Calculated properties

compound; symmetry; functional; remark; calculated band gap [eV]
Er-Au compound ErAu; Pm-3m; r²SCAN; 4f levels left out; 0.00
SbSe2; C2/m; GW (G₀W₀@r2SCAN); -; 1.36
La-Mg-Rh compound LaMg₉Rh₃; C2/m; r²SCAN; -; 0.00
Sc-Fe-In compound Sc₄FeIn₃; P4/mmm; r²SCAN; -; 0.00
C20H16Br2CuN8S2; P-1; HSE; -; 2.84
NiMnTeS; R3m; HSE; -; 0.00
Sr-Ca-Mg-Sn compound SrCaMg₂Sn₂; P3m1; r²SCAN; -; 0.00
scandium gallium nitride ScGa₇N₈; Cm; GW (G₀W₀@r2SCAN); -; 3.57
manganese scandium zirconium sulfide MnSc₂ZrS₆; R3; HSE; -; 2.26
Ni2PdPt; Pmmm; HSE; -; 0.00
barium oxide BaO₂; Cmce; HSE; -; 4.39
AgBeAsO₄; I-4; HSE; -; 3.57